[HISS + transition-state theory with r2SCAN prefactors] H at an interstitial site in low-density amorphous InGaZnO4, ρ = 5.53 g cm⁻³, site-averaged value (remark: a learned potential made the glass; not checked against measurements; only 10 of 32 sites gave a value; in r2SCAN it would probably ionise first at some sites; a larger cell would probably lower r2SCAN's barrier at some sites): base-10 logarithm of the transition-state-theory rate (per second) for metal-bound H to hydroxyl conversion over the lowest barrier, q = -1, 100 °C = -3.8, base-10 logarithm of the transition-state-theory rate (per second) for metal-bound H to hydroxyl conversion over the lowest barrier, q = -1, 250 °C = 1.1, base-10 logarithm of the transition-state-theory rate (per second) for metal-bound H to hydroxyl conversion over the lowest barrier, q = -1, 400 °C = 3.8